DFT results

Compound	Case	Functional	Remark	Mg 2p3/2 CLS relative to the substrate component [eV]
bare, unpassivated (100) MgO	surface Mg atom (bonded to 5 O; 2.2 Å below the adsorbate-free surface's top heavy atom) beside intact adsorbed TiCl4, coverage 0.71 × 10¹⁴ cm⁻²	PBEsol ΔSCF on r²SCAN+rVV10 geometries	its lab check passed, but had no case like this; a bond of the surface opens	0.45